{"compound": "aqueous [VF6]⁻", "system": "octahedral, singlet", "method": "B3LYP-D4/C-PCM with 12 explicit outer waters", "mean bond length from V to F [Å]": 1.784, "number of hydrogen bonds donated to the outer waters": 0.00, "number of hydrogen bonds accepted from the outer waters": 3}
{"compound": "aqueous-phase [VOF2(H2O)3]", "system": "octahedral, doublet", "method": "B3LYP-D4/C-PCM with 12 explicit outer waters", "mean bond length from V to F [Å]": 1.917, "mean bond length from V to oxo [Å]": 1.590, "mean bond length from V to water [Å]": 2.188, "number of hydrogen bonds donated to the outer waters": 4, "number of hydrogen bonds accepted from the outer waters": 5}